Simulation summary

According to HSE06 (partly with r2SCAN force constants) + T-matrix, O-site N in wurtzite BeO (P6_3mc, No. 186) (charge state -1) (remark: not checked against measurements; the defect's scattering is probably a little low; a charged defect's resonance can depend on the cell's size; the change in the bonds probably reaches beyond the atoms calculated) has a first (lowest) phonon-scattering resonance frequency, from phase shifts, whether sharp or broad of 18 THz. According to r2SCAN + T-matrix, a N interstitial defect in β-SiC (uncharged, spin magnetic moment 1 μ_B) (remark: not checked against measurements; leaves out scattering by the defect's spin or reorientation) has a first (lowest) phonon-scattering resonance frequency, from phase shifts, whether sharp or broad of 4.9 THz. At the r2SCAN + T-matrix level, a Zn interstitial defect in zinc blende GeSi (ordered model, charge q = 0) (remark: not checked against measurements; the real, disordered material conducts heat much less well) shows a first (lowest) phonon-scattering resonance frequency, from phase shifts, whether sharp or broad of 2.3 THz.